First-principles data

trigonal Ni₃Zn₂Sn (No. 164), shear strain of +1.2% between the [112̄0] and [0001] directions; DFT-LDA; D(E) averaged from about 0.2 eV below to about 0.2 eV above EF 0.505 states/eV per atom
orthorhombic RuWO₅ (No. 38); WC; D(E) averaged from about 0.2 eV below to about 0.2 eV above EF 0.249 states/eV per atom